At the rev-vdW-DF2 level, the reaction ZrCl4* → ZrCl3* + Cl* on Si-terminated ZrSi2(021) (axes c < a < b) (remark: this method missed its lab check; the barrier may be too low, as DFT didn't follow the whole path) shows an activation energy (E$_{a}$) relative to the adsorbed reactant state of 0.21 eV and a transition-state level on the energy profile, with the gas-phase reactant as zero of -1.43 eV.
At the transition-state theory on rev-vdW-DF2//r2SCAN+rVV10 level, the reaction [CH2O3S]H* + RuO4 → [CH2O3S]ORuO2(OH)* at a full inhibitor layer of methanesulfonic acid (bound by MeSO3H → CH3SO3* + ½ H2; 5.4 per nm²) on bare (111) face of copper (supercell area 1.48 nm², p$_{gas}$ = 10 Pa) (remark: not checked against measurements; an unconfirmed saddle; the adsorbed precursor is ionized, so this holds only at about one per cell; the reference layer relaxed to a lower form; with estimated vibrations) shows an Arrhenius activation energy E$_{a}$ with the adsorbed state as initial state, T = 250 °C of 1.43 eV and a common logarithm of the forward reaction rate coefficient (per second, from the adsorbed state) at 250 °C of -2.3.
At the r2SCAN+rVV10 level, an isolated slab with 6 metal-atom layers built from bulk ferroelectric Pca21 Hf$_{0.5}$Zr$_{0.5}$O$_{2}$ in the (001) orientation (3 F⁻ added at the positive polar surface and 3 F replacing O at the negative one per 53 Å², 1×2 in-plane supercell, polar c axis, Hf planes alternating with Zr planes) (remark: not checked against measurements; includes the effect of the field from its faces' net charge; it may have no barrier to the lower form; rough, as the bare film leaves this phase; only metastable) shows an energy change ΔE on adding charges to the faces of the bare film by uptake of HF and loss of H$_{2}$O (per pair, negative when favoured) of -2.732 eV.
According to DFT (r2SCAN), O at the Mo(110)/Si-terminated 3C-SiC(111) coincidence interface (one solute per 0.84 nm² of interface, lattice-matched at 6:5 surface cells with a 19.5° twist, mismatch strain of 2.3% and 0.2% taken up by SiC) (remark: this method missed its lab check; an idealized interface, with no sites tried inside the SiC) has a change in ideal work of separation per segregant atom, Rice-Wang thermodynamic model, segregant on the Mo fracture surface (negative if embrittling) of -1.87 eV and a change in work of separation per area for cleavage that leaves the solute on molybdenum of -0.36 J m⁻².